Computed values

HfSnS2Se2, two-dimensional (2D) nanosheet, +1.6% biaxial strain in its plane by GGA-PBEsol -> average nearest-neighbor distance 2.608 Å, vertical distance between the top and bottom atoms 3.171 Å, shortest bond length from Hf to its first coordination sphere 2.546 Å, d_max from Hf to its first coordination shell 2.728 Å
lonsdaleite (C) (P63/mmc), +1.6% biaxial strain in the (0001) plane, other dimensions held by GGA-PBE -> average nearest-neighbor distance 1.564 Å, shortest bond length from C to its first coordination sphere 1.564 Å, d_max from C to its first coordination shell 1.567 Å
Ga3Al3As5Sb (P3m1, #156), +3% biaxial strain in the (10-10) plane, other dimensions held by GGA-PBE -> average nearest-neighbor distance 2.545 Å, shortest bond length from Ga to its first coordination sphere 2.540 Å, d_max from Ga to its first coordination shell 2.757 Å
tiemannite (HgSe), on the lattice of CdSe by GGA-PBEsol -> average nearest-neighbor distance 2.637 Å, mean bond length between the Hg site and its 4 nearest neighbours 2.637 Å
MnBiSbTe4, two-dimensional (2D) nanosheet by GGA-PBE -> average nearest-neighbor distance 2.973 Å, vertical distance between the top and bottom atoms 10.77 Å, lattice parameter along the a axis 4.296 Å, mean bond length between the Mn site and its 6 nearest neighbours 2.915 Å
In2AlAs3 (I-4m2, #119), on the lattice of In2AlP3 by GGA-PBEsol -> average nearest-neighbor distance 2.460 Å, mean bond length between the As site and its 4 nearest neighbours 2.486 Å
Ta4VN5 (P-6m2), +1.6% biaxial strain in the (0001) plane, other dimensions held by r²SCAN -> average nearest-neighbor distance 2.211 Å, shortest bond length from Ta to its first coordination sphere 2.224 Å, d_max from Ta to its first coordination shell 2.245 Å
Ca2Cd3As3 (P4mm), on the lattice of Ca2In3As3 by GGA-PBEsol -> average nearest-neighbor distance 2.958 Å, mean bond length between the Cd site and its 12 nearest neighbours 3.207 Å